DFT (PBEsol) predicts that a neutral vanadium monovacancy (v_{V}) (site 2 of 2) in orthorhombic V3NbO8 in Cmmm (24-atom cell) has a mean outward relaxation of the nearest neighbours around the defect of 0.166 Å and a max. displacement of host atoms of 0.186 Å.